PBEsol gives HfO2: monoclinic HfO2 with 2 C and 1 N added, and 1 O removed, in charge state +1, structure 4e1270 an energy from the start of -1.88 eV.